Simulation summary

AlAs4In5P2 (space group P3m1, no. 156), substitutional titanium on the indium site (site 2 of 5), x_Ti = 5% by DFT-r2SCAN → theoretical largest E_g near the Fermi energy 0.416 eV, theoretical E_gap (HOMO-LUMO) 0.000 eV
Pb4Se2Sn3Te5 (space group Cm, no. 8) by PBEsol0 (remark: doubtful) → theoretical largest E_g near the Fermi energy 0.904 eV, theoretical E_gap (HOMO-LUMO) 0.904 eV
Nb5PdTa2 (space group I4/mmm, no. 139) by DFT-r2SCAN → a-axis length 6.549 Å, unit-cell edge length c 6.526 Å, ρ 11.07 g cm⁻³, average nearest-neighbor distance 2.833 Å, average bond length from Ta to its 8 closest atoms 2.833 Å
Hf2Se6Ti (space group P-31m, no. 162), nanosheet, 1-layer by r2SCAN+rVV10 → electron affinity 5.25 eV
NiAg2Cu4 (space group I4mm), (100) surface, 4.1 Å film by MACE-MPA-0 (machine-learned potential) (remark: doubtful: the cells may differ in a second way, such as a distortion that only some of them made, so their differences needn't come from the stated change) → γ_surf 1.31 J m⁻²
H3NaO2 (space group Pbca, no. 61), nanosheet, layer count 2 by HISS → electron affinity 0.76 eV
Si3CSn2 (space group Cm), (010) surface, 7.7 Å film by DFT-r2SCAN → average nearest-neighbor distance 2.106 Å, separation of the film's two opposite outermost atomic planes 6.368 Å, shortest interatomic distance 1.762 Å
Pt3SSe4Te (space group P3m1, no. 156), neutral vacant sulfur site, pure-element reservoirs, 36-atom supercell by DFT-r2SCAN (remark: doubtful: it includes the strain energy of another functional's geometry) → E_form 1.26 eV
NbSc2Zn (space group P4/mmm, no. 123), substitutional titanium on the niobium site, 1 out of 8 by r2SCAN+SOC (remark: doubtful: the average over energy may be far from the value at the Fermi level itself, and can even change the other way) → DOS within ~0.4 eV of E_F 0.853 states/eV per atom
F2O6P2Zr (space group P-3m1, no. 164), nanosheet, layer count 2 by r2SCAN+D3(BJ)-ATM → electron affinity 3.45 eV
LaPSZn (space group R-3m, no. 166), (11-20) slab, t_film = 6.5 Å by DFT-PBEsol → VBM depth below vacuum 4.29 eV
SrPdMnGe2 (space group I-4m2), (100) surface, 6.4 Å film by DFT-HSE06 → workfunction 3.54 eV
M-type GdO4Ta, (0 1 0) slab, t_film = 5.5 Å by DFT-HSE06 → magnetic moment 1.17 μB/atom
Ag3Al2Au8 (space group Cmmm, no. 65), (0 1 0) slab, t_film = 22.4 Å by DFT-HSE06 → theoretical band gap 0.00 eV
Al4CoGd2Ge2 (space group I4/mmm, no. 139), (0 0 1) slab, t_film = 9.7 Å by DFT-r2SCAN → γ_surf 0.92 J m⁻²
beta-B4FeO7, substitutional manganese on the iron site, 1 out of 4 by LDA+U → M_tot per cell 17 Bohr magnetons, max. atomic spin moment m_s 4.507 Bohr magnetons